Computed values

Within PBEsol, the (100) CoCu3Al5 surface [I-4m2] (8.0 Å film) is found to have a calculated band gap of 0.00 eV.
Within PBEsol, C_N (next to 5 Ti and 1 Zr) in ordered Zr0.2Ti0.8N [I4/m] (1 in 15) is found to have a substitution energy of 1.83 eV.
V_Mn⁰ (site 1 of 2) in Cs2Mn3Se4 [Ibam] (36-atom cell, from the pure elements) was studied in PBEsol (remark: not the ground state; doubtful: it relaxed to a cell whose proportions differ from the given one's by over 8%), where its formation energy equals 0.44 eV.
RuCo6 [R-3] was studied in SevenNet-l3i5 (machine-learned potential), where its bulk modulus equals 208 GPa.